tetragonal triiron aluminide [I4/mmm, No. 139] was studied in r²SCAN, where its average Bader volume of Fe equals 13.7 Å^3 and its average Bader volume of Al equals 7.3 Å^3. Y3Mg3CuAuAl [P-6] was studied in r²SCAN, where its average Bader volume of Y equals 18.0 Å^3, its average Bader volume of Mg equals 8.9 Å^3, its average Bader volume of Cu equals 41.0 Å^3, its average Bader volume of Au equals 40.6 Å^3 and its average Bader volume of Al equals 41.5 Å^3. Within r²SCAN, NiRh3B3 [R-3] is found to have an average Bader volume of Ni of 9.6 Å^3, an average Bader volume of Rh of 14.2 Å^3 and an average Bader volume of B of 6.7 Å^3. rhombohedral Ni₃Rh₃Ga [R3̄, No. 148] was studied in r²SCAN, where its average Bader volume of Ni equals 10.8 Å^3, its average Bader volume of Rh equals 14.7 Å^3 and its average Bader volume of Ga equals 11.2 Å^3. Within r2SCAN+rVV10, monoclinic CsSnICl₂ [P2₁/m, No. 11] is found to have an average Bader volume of Cs of 38.0 Å^3, an average Bader volume of Sn of 27.4 Å^3, an average Bader volume of I of 50.3 Å^3 and an average Bader volume of Cl of 34.5 Å^3. Within r²SCAN, hexagonal Zr₃Ti₃SiAs₂ [P6̄2m, No. 189] is found to have an average Bader volume of Zr of 16.3 Å^3, an average Bader volume of Ti of 12.2 Å^3, an average Bader volume of Si of 23.5 Å^3 and an average Bader volume of As of 24.7 Å^3. Within r²SCAN, tetragonal Ti₁₂RhGa₃ [P4/mmm, No. 123] is found to have an average Bader volume of Ti of 13.6 Å^3, an average Bader volume of Rh of 26.5 Å^3 and an average Bader volume of Ga of 22.8 Å^3. Within r2SCAN+rVV10, monoclinic Pb₃Sn₂GeTe₆ [C2/m, No. 12] is found to have an average Bader volume of Pb of 27.7 Å^3, an average Bader volume of Sn of 25.3 Å^3, an average Bader volume of Ge of 21.4 Å^3 and an average Bader volume of Te of 38.2 Å^3. orthorhombic HfZrB₃ [Cmcm, No. 63] was studied in r²SCAN, where its average Bader volume of Hf equals 14.0 Å^3, its average Bader volume of Zr equals 11.8 Å^3 and its average Bader volume of B equals 10.3 Å^3. Within r²SCAN, orthorhombic potassium metagallate [Pbca, No. 61] is found to have an average Bader volume of K of 18.5 Å^3, an average Bader volume of Ga of 8.9 Å^3 and an average Bader volume of O of 16.4 Å^3. hexagonal Ti₄GeC₂Bi [P6̄m2, No. 187] was studied in r²SCAN, where its average Bader volume of Ti equals 9.8 Å^3, its average Bader volume of Ge equals 22.7 Å^3, its average Bader volume of C equals 14.0 Å^3 and its average Bader volume of Bi equals 27.1 Å^3. Within r2SCAN+rVV10, defect chalcopyrite CdAl2Te4 [I-4] is found to have an average Bader volume of Cd of 23.9 Å^3, an average Bader volume of Al of 8.6 Å^3 and an average Bader volume of Te of 46.2 Å^3. hexagonal Y₃IrIn₃Ge₂ [P6̄2m, No. 189] was studied in r²SCAN, where its average Bader volume of Y equals 16.6 Å^3, its average Bader volume of Ir equals 26.3 Å^3, its average Bader volume of In equals 21.5 Å^3 and its average Bader volume of Ge equals 28.6 Å^3. orthorhombic Y₆CoSn₂ [Imm2, No. 44] was studied in r²SCAN, where its average Bader volume of Y equals 20.4 Å^3, its average Bader volume of Co equals 37.7 Å^3 and its average Bader volume of Sn equals 43.8 Å^3. monoclinic PdPt₂F₉ [C2, No. 5] was studied in r²SCAN, where its average Bader volume of Pd equals 17.7 Å^3, its average Bader volume of Pt equals 12.8 Å^3 and its average Bader volume of F equals 13.4 Å^3. Within r²SCAN, tetragonal Fe₃Co [P4/nmm, No. 129] is found to have an average Bader volume of Fe of 11.4 Å^3 and an average Bader volume of Co of 11.9 Å^3. Within r²SCAN, La2Pd4InSb3 [P-4m2] is found to have an average Bader volume of La of 23.4 Å^3, an average Bader volume of Pd of 21.4 Å^3, an average Bader volume of In of 20.6 Å^3 and an average Bader volume of Sb of 24.6 Å^3. Zr4O [Pm-3m] was studied in r²SCAN, where its average Bader volume of Zr equals 20.9 Å^3 and its average Bader volume of O equals 10.4 Å^3. Within r2SCAN+rVV10, monoclinic RbKBeI₄ [P2₁/m, No. 11] is found to have an average Bader volume of Rb of 30.6 Å^3, an average Bader volume of K of 22.7 Å^3, an average Bader volume of Be of 2.6 Å^3 and an average Bader volume of I of 53.7 Å^3. Within r²SCAN, tetragonal SrLaB₁₂ [P4/mmm, No. 123] is found to have an average Bader volume of Sr of 16.6 Å^3, an average Bader volume of La of 19.8 Å^3 and an average Bader volume of B of 9.0 Å^3. Within r2SCAN+U, 15R-barium manganite is found to have an average Bader volume of Ba of 22.1 Å^3, an average Bader volume of Mn of 6.6 Å^3 and an average Bader volume of O of 12.5 Å^3. orthorhombic SrAu₁₀Ge₂ [Fmmm, No. 69] was studied in r²SCAN, where its average Bader volume of Sr equals 17.9 Å^3, its average Bader volume of Au equals 20.5 Å^3 and its average Bader volume of Ge equals 15.2 Å^3. Within r²SCAN, trigonal HfZr₃Bi₂As₂ [P3m1, No. 156] is found to have an average Bader volume of Hf of 15.4 Å^3, an average Bader volume of Zr of 15.7 Å^3, an average Bader volume of Bi of 34.0 Å^3 and an average Bader volume of As of 26.5 Å^3. Within r²SCAN, hexagonal Hf₃RhCu₂Al₃ [P6̄2m, No. 189] is found to have an average Bader volume of Hf of 14.8 Å^3, an average Bader volume of Rh of 29.6 Å^3, an average Bader volume of Cu of 22.5 Å^3 and an average Bader volume of Al of 9.4 Å^3.